According to PBEsol, harmonic, cubic rubidium hexafluorostannate (Rb2SnF6) (Fm-3m) has a lowest optical phonon at Γ (negative if imaginary) by PBEsol of -43 cm⁻¹, a highest phonon at Γ without the LO shift by PBEsol of 546 cm⁻¹, a lowest phonon among the waves that double the cell (negative if imaginary) by PBEsol of -38 cm⁻¹, a most imaginary phonon (negative, or 0 if there is none) by PBEsol of -43 cm⁻¹, a top of the phonon spectrum by PBEsol of 569 cm⁻¹ and a frequency of the octahedra's tilt by PBEsol (negative if imaginary) of -43 cm⁻¹.

At the PBEsol, harmonic level, LiMgSCl (P4/nmm) shows a lowest optical phonon at Γ (negative if imaginary) by PBEsol of 100 cm⁻¹, a highest phonon at Γ without the LO shift by PBEsol of 339 cm⁻¹, a lowest phonon among the waves that double the cell (negative if imaginary) by PBEsol of 49 cm⁻¹, a most imaginary phonon (negative, or 0 if there is none) by PBEsol of 0 cm⁻¹, a top of the phonon spectrum by PBEsol of 407 cm⁻¹ and a mean phonon frequency by PBEsol of 211 cm⁻¹.

At the PBEsol, harmonic level, LuPd2Ge2 (I4/mmm) (element: Ge) shows a lowest optical phonon at Γ (negative if imaginary) by PBEsol of 85 cm⁻¹, a highest phonon at Γ without the LO shift by PBEsol of 290 cm⁻¹, a lowest phonon among the waves that double the cell (negative if imaginary) by PBEsol of 41 cm⁻¹, a most imaginary phonon (negative, or 0 if there is none) by PBEsol of 0 cm⁻¹, a top of the phonon spectrum by PBEsol of 298 cm⁻¹ and a mean phonon frequency by PBEsol of 137 cm⁻¹.

According to PBEsol, harmonic, hexagonal TiCuSn (P6_3mc) (element: Sn) has a lowest optical phonon at Γ (negative if imaginary) by PBEsol of 76 cm⁻¹, a highest phonon at Γ without the LO shift by PBEsol of 239 cm⁻¹, a lowest phonon among the waves that double the cell (negative if imaginary) by PBEsol of 67 cm⁻¹, a most imaginary phonon (negative, or 0 if there is none) by PBEsol of 0 cm⁻¹, a top of the phonon spectrum by PBEsol of 260 cm⁻¹ and a mean phonon frequency by PBEsol of 161 cm⁻¹.

According to PBEsol, harmonic, hexagonal Sc2CSb (P6_3/mmc) has a lowest optical phonon at Γ (negative if imaginary) by PBEsol of 60 cm⁻¹, a highest phonon at Γ without the LO shift by PBEsol of 539 cm⁻¹, a lowest phonon among the waves that double the cell (negative if imaginary) by PBEsol of 38 cm⁻¹, a most imaginary phonon (negative, or 0 if there is none) by PBEsol of 0 cm⁻¹, a top of the phonon spectrum by PBEsol of 572 cm⁻¹ and a mean phonon frequency by PBEsol of 268 cm⁻¹.

At the PBEsol, harmonic level, Cs2CeF6 (Fm-3m) (element: Cs) shows a lowest optical phonon at Γ (negative if imaginary) by PBEsol of -57 cm⁻¹, a highest phonon at Γ without the LO shift by PBEsol of 512 cm⁻¹, a lowest phonon among the waves that double the cell (negative if imaginary) by PBEsol of -53 cm⁻¹, a most imaginary phonon (negative, or 0 if there is none) by PBEsol of -57 cm⁻¹ and a top of the phonon spectrum by PBEsol of 512 cm⁻¹.

At the PBEsol, harmonic level, rhombohedral lanthanum oxyfluoride shows a lowest optical phonon at Γ (negative if imaginary) by PBEsol of 101 cm⁻¹, a highest phonon at Γ without the LO shift by PBEsol of 453 cm⁻¹, a lowest phonon among the waves that double the cell (negative if imaginary) by PBEsol of 55 cm⁻¹, a most imaginary phonon (negative, or 0 if there is none) by PBEsol of 0 cm⁻¹, a top of the phonon spectrum by PBEsol of 528 cm⁻¹ and a mean phonon frequency by PBEsol of 252 cm⁻¹.

According to PBEsol, harmonic, trigonal KBaAlF6 (P3m1) has a lowest optical phonon at Γ (negative if imaginary) by PBEsol of 95 cm⁻¹, a highest phonon at Γ without the LO shift by PBEsol of 568 cm⁻¹, a lowest phonon among the waves that double the cell (negative if imaginary) by PBEsol of 59 cm⁻¹, a most imaginary phonon (negative, or 0 if there is none) by PBEsol of 0 cm⁻¹, a top of the phonon spectrum by PBEsol of 650 cm⁻¹ and a mean phonon frequency by PBEsol of 266 cm⁻¹.

At the PBEsol, harmonic level, hexagonal Tc6CoGe (P-6m2) shows a lowest optical phonon at Γ (negative if imaginary) by PBEsol of 56 cm⁻¹, a highest phonon at Γ without the LO shift by PBEsol of 256 cm⁻¹, a lowest phonon among the waves that double the cell (negative if imaginary) by PBEsol of 73 cm⁻¹, a most imaginary phonon (negative, or 0 if there is none) by PBEsol of 0 cm⁻¹, a top of the phonon spectrum by PBEsol of 278 cm⁻¹ and a mean phonon frequency by PBEsol of 187 cm⁻¹.

At the PBEsol, harmonic level, Ti2TaGe2 (P4/mbm) (element: Ge) shows a lowest optical phonon at Γ (negative if imaginary) by PBEsol of 85 cm⁻¹, a highest phonon at Γ without the LO shift by PBEsol of 335 cm⁻¹, a lowest phonon among the waves that double the cell (negative if imaginary) by PBEsol of 76 cm⁻¹, a most imaginary phonon (negative, or 0 if there is none) by PBEsol of 0 cm⁻¹, a top of the phonon spectrum by PBEsol of 346 cm⁻¹ and a mean phonon frequency by PBEsol of 207 cm⁻¹.

At the PBEsol, harmonic level, rhombohedral LiMn2FeO6 (R3) shows a lowest optical phonon at Γ (negative if imaginary) by PBEsol of 202 cm⁻¹, a highest phonon at Γ without the LO shift by PBEsol of 683 cm⁻¹, a lowest phonon among the waves that double the cell (negative if imaginary) by PBEsol of 134 cm⁻¹, a most imaginary phonon (negative, or 0 if there is none) by PBEsol of 0 cm⁻¹, a top of the phonon spectrum by PBEsol of 686 cm⁻¹ and a mean phonon frequency by PBEsol of 386 cm⁻¹.

According to PBEsol, harmonic, Sc4Sn3 (I-43d) has a lowest optical phonon at Γ (negative if imaginary) by PBEsol of 84 cm⁻¹, a highest phonon at Γ without the LO shift by PBEsol of 222 cm⁻¹, a lowest phonon among the waves that double the cell (negative if imaginary) by PBEsol of 56 cm⁻¹, a most imaginary phonon (negative, or 0 if there is none) by PBEsol of 0 cm⁻¹, a top of the phonon spectrum by PBEsol of 229 cm⁻¹ and a mean phonon frequency by PBEsol of 154 cm⁻¹.

At the PBEsol, harmonic level, hexagonal CaPtAs (P6_3/mmc) shows a lowest optical phonon at Γ (negative if imaginary) by PBEsol of 52 cm⁻¹, a highest phonon at Γ without the LO shift by PBEsol of 233 cm⁻¹, a lowest phonon among the waves that double the cell (negative if imaginary) by PBEsol of 36 cm⁻¹, a most imaginary phonon (negative, or 0 if there is none) by PBEsol of 0 cm⁻¹, a top of the phonon spectrum by PBEsol of 253 cm⁻¹ and a mean phonon frequency by PBEsol of 133 cm⁻¹.

According to PBEsol, harmonic, rhombohedral lithium hexafluorophosphate (LiPF6) (R-3) has a lowest optical phonon at Γ (negative if imaginary) by PBEsol of 73 cm⁻¹, a highest phonon at Γ without the LO shift by PBEsol of 794 cm⁻¹, a lowest phonon among the waves that double the cell (negative if imaginary) by PBEsol of 69 cm⁻¹, a most imaginary phonon (negative, or 0 if there is none) by PBEsol of 0 cm⁻¹, a top of the phonon spectrum by PBEsol of 911 cm⁻¹ and a mean phonon frequency by PBEsol of 391 cm⁻¹.

At the PBEsol, harmonic level, orthorhombic TaPtSi (Pnma) (element: Pt) shows a lowest optical phonon at Γ (negative if imaginary) by PBEsol of 68 cm⁻¹, a highest phonon at Γ without the LO shift by PBEsol of 433 cm⁻¹, a lowest phonon among the waves that double the cell (negative if imaginary) by PBEsol of 46 cm⁻¹, a most imaginary phonon (negative, or 0 if there is none) by PBEsol of 0 cm⁻¹, a top of the phonon spectrum by PBEsol of 433 cm⁻¹ and a mean phonon frequency by PBEsol of 198 cm⁻¹.

According to PBEsol, harmonic, rock-salt yttrium monosulfide (Fm-3m) (element: Y, at: L) has a lowest optical phonon at Γ (negative if imaginary) by PBEsol of 299 cm⁻¹, a highest phonon at Γ without the LO shift by PBEsol of 299 cm⁻¹, a lowest phonon among the waves that double the cell (negative if imaginary) by PBEsol of 97 cm⁻¹, a most imaginary phonon (negative, or 0 if there is none) by PBEsol of 0 cm⁻¹, a top of the phonon spectrum by PBEsol of 299 cm⁻¹ and a mean phonon frequency by PBEsol of 201 cm⁻¹.